Relaxed structures from a DFT study of these cases:
- a 2-atom Sb cluster on Rh(111)
- a single Sb adatom on Rh(111)
- a 3-atom Sb cluster on Rh(111)
- a 4-atom Sb cluster on Rh(111)
- a 5-atom Sb cluster on Rh(111)
- a 6-atom Sb cluster on Rh(111)

They can include metastable forms and reference structures, such as a clean host or a free molecule. Learned potentials proposed many of the starting structures, and made any amorphous part.

A slab (Rh64Sb), relaxed in PBEsol with the first 32 atoms held:
65
Lattice="10.692 0 0 5.346 9.2596 0 0 0 25.047" pbc="T T F"
Rh 1.336 0.772 1.996
Rh 4.01 0.772 1.996
Rh 6.682 0.772 1.996
Rh 9.356 0.772 1.996
Rh 2.673 3.087 1.996
Rh 5.346 3.087 1.996
Rh 8.019 3.087 1.996
Rh 10.692 3.087 1.996
Rh 4.01 5.401 1.996
Rh 6.682 5.401 1.996
Rh 9.356 5.401 1.996
Rh 12.028 5.401 1.996
Rh 5.346 7.716 1.996
Rh 8.019 7.716 1.996
Rh 10.692 7.716 1.996
Rh 13.365 7.716 1.996
Rh 2.673 1.543 4.178
Rh 5.346 1.543 4.178
Rh 8.019 1.543 4.178
Rh 10.692 1.543 4.178
Rh 4.01 3.858 4.178
Rh 6.682 3.858 4.178
Rh 9.356 3.858 4.178
Rh 12.028 3.858 4.178
Rh 5.346 6.173 4.178
Rh 8.019 6.173 4.178
Rh 10.692 6.173 4.178
Rh 13.365 6.173 4.178
Rh 6.682 8.488 4.178
Rh 9.356 8.488 4.178
Rh 12.028 8.488 4.178
Rh 14.702 8.488 4.178
Rh 0.001 0.003 6.321
Rh 2.674 0 6.324
Rh 8.021 0 6.324
Rh 4.005 2.319 6.324
Rh 6.69 2.319 6.324
Rh 9.358 2.324 6.327
Rh 12.028 2.324 6.327
Rh 5.347 4.632 6.324
Rh 8.029 4.627 6.327
Rh 10.693 4.63 6.334
Rh 13.358 4.628 6.327
Rh 4.009 6.944 6.321
Rh 6.686 6.944 6.321
Rh 9.364 6.939 6.327
Rh 12.023 6.939 6.328
Rh 10.693 9.254 6.324
Rh 1.34 0.764 8.472
Rh 4.012 0.773 8.469
Rh 6.684 0.773 8.469
Rh 9.355 0.764 8.472
Rh 10.694 3.027 8.522
Rh 2.692 3.077 8.475
Rh 5.348 3.086 8.469
Rh 8.005 3.078 8.476
Rh 4.019 5.404 8.472
Rh 6.676 5.404 8.472
Rh 9.306 5.433 8.522
Rh 12.082 5.432 8.523
Rh 5.348 7.717 8.467
Rh 8.014 7.723 8.472
Rh 10.694 7.737 8.475
Rh 13.373 7.723 8.472
Sb 10.694 4.63 10.519

A slab (Rh64Sb), relaxed in PBEsol with the first 32 atoms held:
65
Lattice="10.692 0 0 5.346 9.2596 0 0 0 25.047" pbc="T T F"
Rh 1.336 0.772 1.996
Rh 4.01 0.772 1.996
Rh 6.682 0.772 1.996
Rh 9.356 0.772 1.996
Rh 2.673 3.087 1.996
Rh 5.346 3.087 1.996
Rh 8.019 3.087 1.996
Rh 10.692 3.087 1.996
Rh 4.01 5.401 1.996
Rh 6.682 5.401 1.996
Rh 9.356 5.401 1.996
Rh 12.028 5.401 1.996
Rh 5.346 7.716 1.996
Rh 8.019 7.716 1.996
Rh 10.692 7.716 1.996
Rh 13.365 7.716 1.996
Rh 2.673 1.543 4.178
Rh 5.346 1.543 4.178
Rh 8.019 1.543 4.178
Rh 10.692 1.543 4.178
Rh 4.01 3.858 4.178
Rh 6.682 3.858 4.178
Rh 9.356 3.858 4.178
Rh 12.028 3.858 4.178
Rh 5.346 6.173 4.178
Rh 8.019 6.173 4.178
Rh 10.692 6.173 4.178
Rh 13.365 6.173 4.178
Rh 6.682 8.488 4.178
Rh 9.356 8.488 4.178
Rh 12.028 8.488 4.178
Rh 14.702 8.488 4.178
Rh 2.674 0.011 6.34
Rh 8.02 0.001 6.324
Rh 1.347 2.31 6.34
Rh 4.002 2.31 6.341
Rh 6.678 2.317 6.325
Rh 9.363 2.316 6.325
Rh 5.345 4.625 6.326
Rh 8.021 4.63 6.321
Rh 10.696 4.625 6.326
Rh 13.367 4.635 6.312
Rh 4.011 6.945 6.324
Rh 12.03 6.945 6.324
Rh 6.688 6.95 6.325
Rh 9.353 6.95 6.326
Rh 10.698 9.258 6.312
Rh 16.035 9.258 6.312
Rh 1.308 0.755 8.521
Rh 4.043 0.754 8.522
Rh 6.687 0.771 8.467
Rh 9.355 0.771 8.467
Rh 2.675 3.124 8.522
Rh 5.369 3.1 8.489
Rh 8.021 3.087 8.468
Rh 10.672 3.1 8.489
Rh 4.011 5.405 8.467
Rh 6.684 5.403 8.468
Rh 9.358 5.402 8.468
Rh 12.03 5.405 8.467
Rh 5.345 7.716 8.467
Rh 8.021 7.692 8.489
Rh 10.696 7.715 8.467
Rh 13.367 7.717 8.472
Sb 2.675 1.544 10.54

A slab (Rh64Sb, net moment 1.1 μB), relaxed in r2SCAN+rVV10 with the first 32 atoms held:
65
Lattice="10.7147 0 0 5.3573 9.2792 0 0 0 25.1" pbc="T T F"
Rh 1.339 0.774 2
Rh 4.019 0.774 2
Rh 6.696 0.774 2
Rh 9.376 0.774 2
Rh 2.679 3.093 2
Rh 5.357 3.093 2
Rh 8.036 3.093 2
Rh 10.715 3.093 2
Rh 4.019 5.412 2
Rh 6.696 5.412 2
Rh 9.376 5.412 2
Rh 12.054 5.412 2
Rh 5.357 7.732 2
Rh 8.036 7.732 2
Rh 10.715 7.732 2
Rh 13.393 7.732 2
Rh 2.679 1.546 4.187
Rh 5.357 1.546 4.187
Rh 8.036 1.546 4.187
Rh 10.715 1.546 4.187
Rh 4.019 3.866 4.187
Rh 6.696 3.866 4.187
Rh 9.376 3.866 4.187
Rh 12.054 3.866 4.187
Rh 5.357 6.186 4.187
Rh 8.036 6.186 4.187
Rh 10.715 6.186 4.187
Rh 13.393 6.186 4.187
Rh 6.696 8.506 4.187
Rh 9.376 8.506 4.187
Rh 12.054 8.506 4.187
Rh 14.733 8.506 4.187
Rh 10.714 0.002 6.339
Rh 4.012 2.323 6.343
Rh 6.702 2.323 6.343
Rh 9.376 2.328 6.344
Rh 12.053 2.328 6.344
Rh 5.357 4.641 6.344
Rh 8.044 4.635 6.343
Rh 10.714 4.639 6.347
Rh 13.385 4.635 6.343
Rh 6.699 6.958 6.338
Rh 9.382 6.954 6.344
Rh 12.046 6.954 6.343
Rh 14.73 6.958 6.338
Rh 8.034 9.278 6.344
Rh 10.714 9.272 6.343
Rh 13.395 9.278 6.344
Rh 1.34 0.767 8.5
Rh 4.018 0.773 8.499
Rh 6.696 0.773 8.499
Rh 9.374 0.767 8.5
Rh 10.714 3.035 8.549
Rh 2.694 3.084 8.5
Rh 5.357 3.093 8.499
Rh 8.02 3.084 8.5
Rh 4.023 5.415 8.5
Rh 6.691 5.415 8.5
Rh 9.325 5.441 8.549
Rh 12.104 5.441 8.548
Rh 5.357 7.732 8.496
Rh 8.031 7.736 8.5
Rh 13.398 7.736 8.5
Rh 10.714 7.751 8.5
Sb 10.714 4.639 10.543

A slab (Rh64Sb), relaxed in RPBE with the first 32 atoms held:
65
Lattice="10.9002 0 0 5.4501 9.4399 0 0 0 25.5347" pbc="T T F"
Rh 1.362 0.787 2.035
Rh 4.088 0.787 2.035
Rh 6.812 0.787 2.035
Rh 9.538 0.787 2.035
Rh 2.725 3.147 2.035
Rh 5.45 3.147 2.035
Rh 8.175 3.147 2.035
Rh 10.9 3.147 2.035
Rh 4.088 5.506 2.035
Rh 6.812 5.506 2.035
Rh 9.538 5.506 2.035
Rh 12.262 5.506 2.035
Rh 5.45 7.866 2.035
Rh 8.175 7.866 2.035
Rh 10.9 7.866 2.035
Rh 13.625 7.866 2.035
Rh 2.725 1.573 4.259
Rh 5.45 1.573 4.259
Rh 8.175 1.573 4.259
Rh 10.9 1.573 4.259
Rh 4.088 3.933 4.259
Rh 6.812 3.933 4.259
Rh 9.538 3.933 4.259
Rh 12.262 3.933 4.259
Rh 5.45 6.293 4.259
Rh 8.175 6.293 4.259
Rh 10.9 6.293 4.259
Rh 13.625 6.293 4.259
Rh 6.812 8.653 4.259
Rh 9.538 8.653 4.259
Rh 12.262 8.653 4.259
Rh 14.988 8.653 4.259
Rh 10.9 0.003 6.439
Rh 4.08 2.364 6.441
Rh 6.819 2.363 6.441
Rh 9.54 2.37 6.447
Rh 12.26 2.37 6.447
Rh 5.45 4.721 6.442
Rh 8.185 4.717 6.446
Rh 13.615 4.717 6.446
Rh 6.815 7.078 6.438
Rh 9.545 7.072 6.447
Rh 12.255 7.072 6.447
Rh 14.985 7.078 6.438
Rh 8.174 9.439 6.442
Rh 10.9 9.432 6.441
Rh 13.626 9.439 6.442
Rh 10.9 4.72 6.454
Rh 1.364 0.779 8.633
Rh 4.088 0.787 8.629
Rh 6.812 0.787 8.629
Rh 9.536 0.779 8.632
Rh 2.743 3.136 8.635
Rh 5.45 3.146 8.629
Rh 8.156 3.136 8.634
Rh 4.095 5.509 8.633
Rh 6.805 5.509 8.632
Rh 5.45 7.866 8.627
Rh 8.169 7.871 8.632
Rh 10.9 7.888 8.635
Rh 13.631 7.872 8.633
Rh 10.9 3.086 8.697
Rh 9.485 5.536 8.697
Rh 12.315 5.537 8.697
Sb 10.9 4.72 10.715

A slab (Rh64Sb2), relaxed in PBEsol with the first 32 atoms held:
66
Lattice="10.692 0 0 5.346 9.2596 0 0 0 25.047" pbc="T T F"
Rh 1.336 0.772 1.996
Rh 4.01 0.772 1.996
Rh 6.682 0.772 1.996
Rh 9.356 0.772 1.996
Rh 2.673 3.087 1.996
Rh 5.346 3.087 1.996
Rh 8.019 3.087 1.996
Rh 10.692 3.087 1.996
Rh 4.01 5.401 1.996
Rh 6.682 5.401 1.996
Rh 9.356 5.401 1.996
Rh 12.028 5.401 1.996
Rh 5.346 7.716 1.996
Rh 8.019 7.716 1.996
Rh 10.692 7.716 1.996
Rh 13.365 7.716 1.996
Rh 2.673 1.543 4.178
Rh 5.346 1.543 4.178
Rh 8.019 1.543 4.178
Rh 10.692 1.543 4.178
Rh 4.01 3.858 4.178
Rh 6.682 3.858 4.178
Rh 9.356 3.858 4.178
Rh 12.028 3.858 4.178
Rh 5.346 6.173 4.178
Rh 8.019 6.173 4.178
Rh 10.692 6.173 4.178
Rh 13.365 6.173 4.178
Rh 6.682 8.488 4.178
Rh 9.356 8.488 4.178
Rh 12.028 8.488 4.178
Rh 14.702 8.488 4.178
Rh 10.693 0.01 6.336
Rh 4.001 2.32 6.322
Rh 6.694 2.32 6.322
Rh 9.367 2.316 6.345
Rh 12.019 2.316 6.345
Rh 5.347 4.632 6.321
Rh 8.028 4.624 6.325
Rh 10.693 4.638 6.332
Rh 13.359 4.624 6.324
Rh 9.36 6.942 6.329
Rh 12.026 6.942 6.329
Rh 4.013 6.951 6.324
Rh 6.681 6.951 6.325
Rh 8.025 9.254 6.314
Rh 10.693 9.253 6.327
Rh 13.361 9.254 6.313
Rh 1.379 0.757 8.521
Rh 4.014 0.773 8.466
Rh 6.681 0.773 8.465
Rh 9.316 0.757 8.52
Rh 2.713 3.09 8.482
Rh 5.348 3.087 8.464
Rh 7.982 3.091 8.482
Rh 4.019 5.405 8.468
Rh 6.676 5.405 8.469
Rh 9.302 5.432 8.517
Rh 12.085 5.431 8.517
Rh 5.348 7.697 8.486
Rh 8.015 7.723 8.469
Rh 10.694 7.737 8.479
Rh 13.371 7.724 8.468
Rh 10.694 3.084 8.573
Sb 10.694 1.407 10.575
Sb 10.693 4.805 10.561

A slab (Rh64Sb2), relaxed in PBEsol with the first 32 atoms held:
66
Lattice="10.692 0 0 5.346 9.2596 0 0 0 25.047" pbc="T T F"
Rh 1.336 0.772 1.996
Rh 4.01 0.772 1.996
Rh 6.682 0.772 1.996
Rh 9.356 0.772 1.996
Rh 2.673 3.087 1.996
Rh 5.346 3.087 1.996
Rh 8.019 3.087 1.996
Rh 10.692 3.087 1.996
Rh 4.01 5.401 1.996
Rh 6.682 5.401 1.996
Rh 9.356 5.401 1.996
Rh 12.028 5.401 1.996
Rh 5.346 7.716 1.996
Rh 8.019 7.716 1.996
Rh 10.692 7.716 1.996
Rh 13.365 7.716 1.996
Rh 2.673 1.543 4.178
Rh 5.346 1.543 4.178
Rh 8.019 1.543 4.178
Rh 10.692 1.543 4.178
Rh 4.01 3.858 4.178
Rh 6.682 3.858 4.178
Rh 9.356 3.858 4.178
Rh 12.028 3.858 4.178
Rh 5.346 6.173 4.178
Rh 8.019 6.173 4.178
Rh 10.692 6.173 4.178
Rh 13.365 6.173 4.178
Rh 6.682 8.488 4.178
Rh 9.356 8.488 4.178
Rh 12.028 8.488 4.178
Rh 14.702 8.488 4.178
Rh 0.003 0.002 6.319
Rh 4.003 2.311 6.331
Rh 6.689 2.318 6.325
Rh 9.354 2.322 6.318
Rh 12.028 2.321 6.329
Rh 5.352 4.634 6.325
Rh 8.038 4.64 6.34
Rh 10.693 4.637 6.343
Rh 13.356 4.631 6.327
Rh 4.008 6.943 6.321
Rh 6.689 6.94 6.318
Rh 9.363 6.941 6.343
Rh 12.02 6.939 6.322
Rh 8.024 9.256 6.329
Rh 10.689 9.252 6.327
Rh 13.363 9.259 6.321
Rh 1.33 0.768 8.472
Rh 4.011 0.79 8.48
Rh 6.691 0.783 8.471
Rh 9.352 0.764 8.464
Rh 10.686 3.021 8.505
Rh 2.69 3.078 8.48
Rh 5.349 3.088 8.468
Rh 8.004 3.078 8.472
Rh 4.024 5.403 8.471
Rh 6.668 5.392 8.472
Rh 12.088 5.427 8.518
Rh 5.338 7.716 8.463
Rh 7.959 7.744 8.505
Rh 13.378 7.724 8.469
Rh 10.745 7.755 8.518
Rh 9.332 5.388 8.619
Sb 10.904 4.475 10.577
Sb 9.328 7.205 10.577

A slab (Rh64Sb2, net moment 1.1 μB), relaxed in PBEsol with the first 32 atoms held:
66
Lattice="10.692 0 0 5.346 9.2596 0 0 0 25.047" pbc="T T F"
Rh 1.336 0.772 1.996
Rh 4.01 0.772 1.996
Rh 6.682 0.772 1.996
Rh 9.356 0.772 1.996
Rh 2.673 3.087 1.996
Rh 5.346 3.087 1.996
Rh 8.019 3.087 1.996
Rh 10.692 3.087 1.996
Rh 4.01 5.401 1.996
Rh 6.682 5.401 1.996
Rh 9.356 5.401 1.996
Rh 12.028 5.401 1.996
Rh 5.346 7.716 1.996
Rh 8.019 7.716 1.996
Rh 10.692 7.716 1.996
Rh 13.365 7.716 1.996
Rh 2.673 1.543 4.178
Rh 5.346 1.543 4.178
Rh 8.019 1.543 4.178
Rh 10.692 1.543 4.178
Rh 4.01 3.858 4.178
Rh 6.682 3.858 4.178
Rh 9.356 3.858 4.178
Rh 12.028 3.858 4.178
Rh 5.346 6.173 4.178
Rh 8.019 6.173 4.178
Rh 10.692 6.173 4.178
Rh 13.365 6.173 4.178
Rh 6.682 8.488 4.178
Rh 9.356 8.488 4.178
Rh 12.028 8.488 4.178
Rh 14.702 8.488 4.178
Rh 2.672 0 6.321
Rh 8.02 -0.001 6.321
Rh 10.692 0.002 6.32
Rh 4.003 2.319 6.323
Rh 6.689 2.318 6.323
Rh 9.36 2.322 6.327
Rh 12.024 2.322 6.327
Rh 5.346 4.63 6.321
Rh 8.027 4.63 6.326
Rh 10.692 4.63 6.337
Rh 13.357 4.63 6.327
Rh 6.684 6.944 6.32
Rh 9.359 6.938 6.326
Rh 12.025 6.938 6.327
Rh 14.7 6.944 6.32
Rh 10.692 9.252 6.323
Rh 1.34 0.76 8.47
Rh 4.011 0.772 8.467
Rh 6.681 0.772 8.467
Rh 9.352 0.76 8.47
Rh 10.692 3.027 8.52
Rh 2.694 3.074 8.472
Rh 5.346 3.085 8.467
Rh 7.998 3.075 8.472
Rh 4.021 5.404 8.47
Rh 6.671 5.404 8.47
Rh 9.304 5.431 8.52
Rh 12.08 5.431 8.52
Rh 5.346 7.716 8.466
Rh 8.011 7.725 8.47
Rh 10.692 7.74 8.472
Rh 13.373 7.725 8.47
Sb 10.692 4.63 10.543
Sb 10.65 4.658 13.146

A slab (Rh64Sb2, net moment 1 μB), relaxed in PBEsol with the first 32 atoms held:
66
Lattice="10.692 0 0 5.346 9.2596 0 0 0 25.047" pbc="T T F"
Rh 1.336 0.772 1.996
Rh 4.01 0.772 1.996
Rh 6.682 0.772 1.996
Rh 9.356 0.772 1.996
Rh 2.673 3.087 1.996
Rh 5.346 3.087 1.996
Rh 8.019 3.087 1.996
Rh 10.692 3.087 1.996
Rh 4.01 5.401 1.996
Rh 6.682 5.401 1.996
Rh 9.356 5.401 1.996
Rh 12.028 5.401 1.996
Rh 5.346 7.716 1.996
Rh 8.019 7.716 1.996
Rh 10.692 7.716 1.996
Rh 13.365 7.716 1.996
Rh 2.673 1.543 4.178
Rh 5.346 1.543 4.178
Rh 8.019 1.543 4.178
Rh 10.692 1.543 4.178
Rh 4.01 3.858 4.178
Rh 6.682 3.858 4.178
Rh 9.356 3.858 4.178
Rh 12.028 3.858 4.178
Rh 5.346 6.173 4.178
Rh 8.019 6.173 4.178
Rh 10.692 6.173 4.178
Rh 13.365 6.173 4.178
Rh 6.682 8.488 4.178
Rh 9.356 8.488 4.178
Rh 12.028 8.488 4.178
Rh 14.702 8.488 4.178
Rh 2.673 0 6.321
Rh 5.346 0 6.321
Rh 8.023 0.004 6.323
Rh 10.688 0.004 6.323
Rh 4.009 2.315 6.321
Rh 6.685 2.316 6.321
Rh 9.355 2.322 6.334
Rh 12.026 2.316 6.321
Rh 5.351 4.631 6.323
Rh 8.025 4.626 6.334
Rh 10.686 4.626 6.335
Rh 13.359 4.63 6.323
Rh 4.009 6.945 6.319
Rh 6.685 6.939 6.323
Rh 9.355 6.942 6.32
Rh 12.027 6.939 6.323
Rh 9.356 0.748 8.482
Rh 1.343 0.764 8.466
Rh 4.01 0.772 8.468
Rh 6.676 0.764 8.466
Rh 2.683 3.085 8.467
Rh 5.336 3.085 8.466
Rh 7.974 3.061 8.518
Rh 10.737 3.061 8.518
Rh 4.01 5.403 8.467
Rh 6.662 5.413 8.482
Rh 12.049 5.413 8.482
Rh 9.355 5.453 8.517
Rh 5.345 7.716 8.467
Rh 8.016 7.725 8.466
Rh 10.695 7.725 8.466
Rh 13.366 7.716 8.467
Sb 9.356 3.858 10.551
Sb 9.339 3.909 13.149

A slab (Rh64Sb2, net moment 1.2 μB), relaxed in r2SCAN+rVV10 with the first 32 atoms held:
66
Lattice="10.7147 0 0 5.3573 9.2792 0 0 0 25.1" pbc="T T F"
Rh 1.339 0.774 2
Rh 4.019 0.774 2
Rh 6.696 0.774 2
Rh 9.376 0.774 2
Rh 2.679 3.093 2
Rh 5.357 3.093 2
Rh 8.036 3.093 2
Rh 10.715 3.093 2
Rh 4.019 5.412 2
Rh 6.696 5.412 2
Rh 9.376 5.412 2
Rh 12.054 5.412 2
Rh 5.357 7.732 2
Rh 8.036 7.732 2
Rh 10.715 7.732 2
Rh 13.393 7.732 2
Rh 2.679 1.546 4.187
Rh 5.357 1.546 4.187
Rh 8.036 1.546 4.187
Rh 10.715 1.546 4.187
Rh 4.019 3.866 4.187
Rh 6.696 3.866 4.187
Rh 9.376 3.866 4.187
Rh 12.054 3.866 4.187
Rh 5.357 6.186 4.187
Rh 8.036 6.186 4.187
Rh 10.715 6.186 4.187
Rh 13.393 6.186 4.187
Rh 6.696 8.506 4.187
Rh 9.376 8.506 4.187
Rh 12.054 8.506 4.187
Rh 14.733 8.506 4.187
Rh 4.008 2.325 6.34
Rh 6.707 2.325 6.34
Rh 5.357 4.642 6.341
Rh 8.042 4.63 6.338
Rh 10.714 4.646 6.348
Rh 13.387 4.63 6.338
Rh 4.021 6.965 6.343
Rh 6.694 6.965 6.343
Rh 9.38 6.957 6.344
Rh 12.05 6.957 6.344
Rh 8.042 9.272 6.327
Rh 10.715 9.274 6.348
Rh 13.387 9.273 6.327
Rh 10.715 0.011 6.35
Rh 9.387 2.321 6.363
Rh 12.042 2.321 6.362
Rh 1.381 0.76 8.544
Rh 4.018 0.775 8.493
Rh 6.696 0.775 8.493
Rh 9.333 0.76 8.545
Rh 2.714 3.098 8.506
Rh 5.357 3.093 8.494
Rh 8 3.097 8.506
Rh 4.024 5.418 8.496
Rh 6.691 5.418 8.496
Rh 9.321 5.442 8.54
Rh 12.108 5.442 8.54
Rh 5.357 7.716 8.513
Rh 8.032 7.74 8.494
Rh 13.397 7.739 8.494
Rh 10.714 7.753 8.506
Rh 10.715 3.092 8.628
Sb 10.714 1.373 10.6
Sb 10.715 4.849 10.587

A slab (Rh64Sb2), relaxed in RPBE with the first 32 atoms held:
66
Lattice="10.9002 0 0 5.4501 9.4399 0 0 0 25.5347" pbc="T T F"
Rh 1.362 0.787 2.035
Rh 4.088 0.787 2.035
Rh 6.812 0.787 2.035
Rh 9.538 0.787 2.035
Rh 2.725 3.147 2.035
Rh 5.45 3.147 2.035
Rh 8.175 3.147 2.035
Rh 10.9 3.147 2.035
Rh 4.088 5.506 2.035
Rh 6.812 5.506 2.035
Rh 9.538 5.506 2.035
Rh 12.262 5.506 2.035
Rh 5.45 7.866 2.035
Rh 8.175 7.866 2.035
Rh 10.9 7.866 2.035
Rh 13.625 7.866 2.035
Rh 2.725 1.573 4.259
Rh 5.45 1.573 4.259
Rh 8.175 1.573 4.259
Rh 10.9 1.573 4.259
Rh 4.088 3.933 4.259
Rh 6.812 3.933 4.259
Rh 9.538 3.933 4.259
Rh 12.262 3.933 4.259
Rh 5.45 6.293 4.259
Rh 8.175 6.293 4.259
Rh 10.9 6.293 4.259
Rh 13.625 6.293 4.259
Rh 6.812 8.653 4.259
Rh 9.538 8.653 4.259
Rh 12.262 8.653 4.259
Rh 14.988 8.653 4.259
Rh 4.075 2.364 6.439
Rh 6.824 2.364 6.439
Rh 5.449 4.722 6.439
Rh 8.184 4.713 6.442
Rh 13.615 4.713 6.442
Rh 6.811 7.086 6.441
Rh 9.542 7.076 6.448
Rh 12.258 7.076 6.447
Rh 14.989 7.086 6.441
Rh 8.178 9.434 6.431
Rh 10.9 9.432 6.445
Rh 13.621 9.434 6.431
Rh 10.9 0.012 6.457
Rh 9.551 2.361 6.47
Rh 12.248 2.361 6.47
Rh 10.9 4.726 6.456
Rh 4.089 0.788 8.624
Rh 6.811 0.788 8.624
Rh 5.449 3.146 8.623
Rh 2.767 3.151 8.64
Rh 8.132 3.15 8.64
Rh 4.094 5.51 8.628
Rh 6.805 5.51 8.628
Rh 5.449 7.843 8.643
Rh 8.169 7.873 8.627
Rh 10.9 7.889 8.637
Rh 13.63 7.873 8.628
Rh 1.404 0.771 8.694
Rh 9.495 0.771 8.694
Rh 9.481 5.537 8.689
Rh 12.318 5.537 8.689
Rh 10.9 3.142 8.774
Sb 10.899 1.408 10.773
Sb 10.9 4.921 10.758

A slab (Rh64Sb2, net moment 0.6 μB), relaxed in r2SCAN+rVV10 with the first 32 atoms held:
66
Lattice="10.7147 0 0 5.3573 9.2792 0 0 0 25.1" pbc="T T F"
Rh 1.339 0.774 2
Rh 4.019 0.774 2
Rh 6.696 0.774 2
Rh 9.376 0.774 2
Rh 2.679 3.093 2
Rh 5.357 3.093 2
Rh 8.036 3.093 2
Rh 10.715 3.093 2
Rh 4.019 5.412 2
Rh 6.696 5.412 2
Rh 9.376 5.412 2
Rh 12.054 5.412 2
Rh 5.357 7.732 2
Rh 8.036 7.732 2
Rh 10.715 7.732 2
Rh 13.393 7.732 2
Rh 2.679 1.546 4.187
Rh 5.357 1.546 4.187
Rh 8.036 1.546 4.187
Rh 10.715 1.546 4.187
Rh 4.019 3.866 4.187
Rh 6.696 3.866 4.187
Rh 9.376 3.866 4.187
Rh 12.054 3.866 4.187
Rh 5.357 6.186 4.187
Rh 8.036 6.186 4.187
Rh 10.715 6.186 4.187
Rh 13.393 6.186 4.187
Rh 6.696 8.506 4.187
Rh 9.376 8.506 4.187
Rh 12.054 8.506 4.187
Rh 14.733 8.506 4.187
Rh 0 0.002 6.338
Rh 2.677 -0.001 6.341
Rh 8.037 -0.001 6.341
Rh 4.011 2.324 6.342
Rh 6.704 2.324 6.342
Rh 9.38 2.326 6.346
Rh 12.05 2.326 6.345
Rh 5.357 4.641 6.341
Rh 8.044 4.639 6.345
Rh 10.714 4.639 6.347
Rh 13.385 4.639 6.345
Rh 4.017 6.958 6.338
Rh 6.698 6.958 6.338
Rh 9.379 6.952 6.345
Rh 12.05 6.952 6.346
Rh 10.715 9.271 6.342
Rh 1.342 0.763 8.498
Rh 4.019 0.774 8.497
Rh 6.696 0.774 8.497
Rh 9.373 0.763 8.498
Rh 10.715 3.032 8.546
Rh 2.7 3.081 8.498
Rh 5.357 3.092 8.497
Rh 8.015 3.081 8.498
Rh 4.028 5.415 8.498
Rh 6.686 5.415 8.498
Rh 9.323 5.443 8.545
Rh 12.106 5.443 8.546
Rh 5.357 7.732 8.495
Rh 8.028 7.74 8.498
Rh 13.401 7.74 8.498
Rh 10.715 7.756 8.498
Sb 10.715 4.639 10.546
Sb 10.66 4.673 13.2

A slab (Rh64Sb2, net moment 1.3 μB), relaxed in RPBE with the first 32 atoms held:
66
Lattice="10.9002 0 0 5.4501 9.4399 0 0 0 25.5347" pbc="T T F"
Rh 1.362 0.787 2.035
Rh 4.088 0.787 2.035
Rh 6.812 0.787 2.035
Rh 9.538 0.787 2.035
Rh 2.725 3.147 2.035
Rh 5.45 3.147 2.035
Rh 8.175 3.147 2.035
Rh 10.9 3.147 2.035
Rh 4.088 5.506 2.035
Rh 6.812 5.506 2.035
Rh 9.538 5.506 2.035
Rh 12.262 5.506 2.035
Rh 5.45 7.866 2.035
Rh 8.175 7.866 2.035
Rh 10.9 7.866 2.035
Rh 13.625 7.866 2.035
Rh 2.725 1.573 4.259
Rh 5.45 1.573 4.259
Rh 8.175 1.573 4.259
Rh 10.9 1.573 4.259
Rh 4.088 3.933 4.259
Rh 6.812 3.933 4.259
Rh 9.538 3.933 4.259
Rh 12.262 3.933 4.259
Rh 5.45 6.293 4.259
Rh 8.175 6.293 4.259
Rh 10.9 6.293 4.259
Rh 13.625 6.293 4.259
Rh 6.812 8.653 4.259
Rh 9.538 8.653 4.259
Rh 12.262 8.653 4.259
Rh 14.988 8.653 4.259
Rh 2.724 -0.001 6.439
Rh 8.176 -0.001 6.439
Rh 10.9 0.002 6.437
Rh 4.08 2.364 6.44
Rh 6.821 2.364 6.44
Rh 9.544 2.368 6.447
Rh 12.257 2.368 6.447
Rh 5.45 4.721 6.439
Rh 8.186 4.721 6.447
Rh 13.615 4.721 6.447
Rh 6.815 7.079 6.437
Rh 9.542 7.07 6.447
Rh 12.258 7.07 6.447
Rh 14.986 7.079 6.437
Rh 10.9 9.431 6.44
Rh 10.9 4.72 6.454
Rh 1.366 0.775 8.631
Rh 4.089 0.787 8.626
Rh 6.811 0.787 8.626
Rh 9.534 0.775 8.63
Rh 2.749 3.133 8.631
Rh 5.45 3.145 8.626
Rh 8.152 3.133 8.631
Rh 4.099 5.51 8.63
Rh 6.801 5.51 8.63
Rh 5.45 7.866 8.626
Rh 8.167 7.875 8.63
Rh 10.9 7.894 8.631
Rh 13.634 7.875 8.63
Rh 10.9 3.086 8.692
Rh 9.485 5.537 8.691
Rh 12.315 5.537 8.692
Sb 10.9 4.72 10.736
Sb 10.877 4.739 13.418

A slab (Rh64Sb3), relaxed in PBEsol with the first 32 atoms held:
67
Lattice="10.692 0 0 5.346 9.2596 0 0 0 25.047" pbc="T T F"
Rh 1.336 0.772 1.996
Rh 4.01 0.772 1.996
Rh 6.682 0.772 1.996
Rh 9.356 0.772 1.996
Rh 2.673 3.087 1.996
Rh 5.346 3.087 1.996
Rh 8.019 3.087 1.996
Rh 10.692 3.087 1.996
Rh 4.01 5.401 1.996
Rh 6.682 5.401 1.996
Rh 9.356 5.401 1.996
Rh 12.028 5.401 1.996
Rh 5.346 7.716 1.996
Rh 8.019 7.716 1.996
Rh 10.692 7.716 1.996
Rh 13.365 7.716 1.996
Rh 2.673 1.543 4.178
Rh 5.346 1.543 4.178
Rh 8.019 1.543 4.178
Rh 10.692 1.543 4.178
Rh 4.01 3.858 4.178
Rh 6.682 3.858 4.178
Rh 9.356 3.858 4.178
Rh 12.028 3.858 4.178
Rh 5.346 6.173 4.178
Rh 8.019 6.173 4.178
Rh 10.692 6.173 4.178
Rh 13.365 6.173 4.178
Rh 6.682 8.488 4.178
Rh 9.356 8.488 4.178
Rh 12.028 8.488 4.178
Rh 14.702 8.488 4.178
Rh 0.009 0.011 6.343
Rh 3.998 2.317 6.321
Rh 6.694 2.318 6.321
Rh 9.37 2.317 6.343
Rh 2.669 4.619 6.321
Rh 5.35 4.632 6.32
Rh 8.028 4.624 6.322
Rh 10.692 4.638 6.336
Rh 9.358 6.946 6.336
Rh 12.02 6.946 6.332
Rh 4.018 6.953 6.321
Rh 6.683 6.955 6.322
Rh 8.026 9.255 6.336
Rh 10.689 9.251 6.332
Rh 13.359 9.256 6.313
Rh 12.023 2.312 6.353
Rh 9.318 0.75 8.514
Rh 4.071 0.813 8.511
Rh 6.695 0.777 8.467
Rh 2.714 3.11 8.475
Rh 5.356 3.095 8.464
Rh 7.989 3.091 8.476
Rh 4.022 5.405 8.464
Rh 6.678 5.399 8.468
Rh 9.309 5.416 8.517
Rh 12.095 5.433 8.51
Rh 5.335 7.688 8.476
Rh 8.009 7.668 8.517
Rh 10.711 7.727 8.49
Rh 13.376 7.724 8.467
Rh 1.346 0.771 8.589
Rh 10.696 3.095 8.589
Sb 10.566 1.47 10.619
Sb 10.715 4.854 10.566
Sb 8.224 9.167 10.566
